Computed values

crystal; system; theory; mean bond length from Ti to the ligand's alcohol O [Å]; mean bond length from Ti to the ligand's carboxyl O [Å]; mean bond length from Ti to hydroxide [Å]; mean bond length from Ti to water [Å]; number of hydrogen bonds donated to the outer waters; number of hydrogen bonds accepted from the outer waters
aqueous [Ti(C4H4O6)(OH)2(H2O)2]; "octahedral, singlet, ligand bound by 1 alcohol O and 1 carboxyl O, protonated at alcohol O and carboxyl O; ligand, in any protonation state: L-tartrate"; B3LYP-D4/C-PCM with 12 explicit outer waters; 1.863; 2.180; 1.819; 2.162; 6; 6